orthorhombic silver aluminum ditelluride (space group Amm2, No. 38) was studied in r²SCAN, where its energy of formation equals -0.33 eV per atom. Within mBEEF, trigonal InMnGaCl<sub>6</sub> (space group P312, No. 149) (magnetic ordering: ferromagnetic) is found to have an energy of formation of -1.28 eV per atom. Within r²SCAN, trigonal BaSrAg<sub>2</sub>Sb<sub>2</sub> (space group P-3m1, No. 164) is found to have an energy of formation of -0.91 eV per atom. Mn6FeGaO2 (space group Fm-3m) was studied in revTPSS (remark: doubtful: it includes the strain energy of another functional's geometry), where its energy of formation equals -0.30 eV per atom. tetragonal Au<sub>2</sub>Ag<sub>3</sub> (space group I4/mmm, No. 139) was studied in LDA, where its energy of formation equals -0.05 eV per atom. Within GGA-PBEsol, orthorhombic GdScCu<sub>4</sub> (space group Pmna, No. 53) is found to have an energy of formation of -0.21 eV per atom. Within LDA, tetragonal HfTiGe (space group P4/nmm, No. 129) (remark: doubtful: it includes the strain energy of another functional's geometry) is found to have an energy of formation of -0.75 eV per atom. Within rVV10, C4F4S3 (space group P-1) is found to have an energy of formation of -0.53 eV per atom.